First-principles data

PBE+D3 gives the Ga₂AlPAs₂ (100) surface (space group I-4m2, no. 119) (7.9 Å film) (remark: doubtful: it includes the strain energy of another functional's geometry) a specific surface energy of 0.86 J m⁻².
PBE predicts that the ordered ZnS₀.₅Se₀.₅ (11-20) surface (space group R3m, no. 160) (7.9 Å film) has a specific surface energy of 0.33 J m⁻².
PBE gives the hcp Y (10-11) surface (space group P6₃/mmc, no. 194) (10.9 Å film) (remark: doubtful: it includes the strain energy of another functional's geometry) a specific surface energy of 1.00 J m⁻².
PBE gives the InCu₃O₂ (0001) surface (space group R-3m, no. 166) (9.8 Å film) (remark: doubtful: it includes the strain energy of another functional's geometry) a specific surface energy of 0.21 J m⁻².
PBE gives the (100) surface of AuGa (space group Pnma) (15.5 Å film) a specific surface energy of 0.75 J m⁻².
LDA gives the GaAlAsSb (11-20) surface (space group R3m, no. 160) (8.3 Å film) a specific surface energy of 0.71 J m⁻².
PBE gives the ZnTe (110) surface (15.3 Å film) a specific surface energy of 0.25 J m⁻². Experimentally, it has a surface energy of 0.56 J/m² ((110) face, fracture energy, fracture experiments).
LAK gives the marcasite-type RuSb₂ (010) surface (6.7 Å film) (remark: doubtful: it includes the strain energy of another functional's geometry) a specific surface energy of 0.86 J m⁻².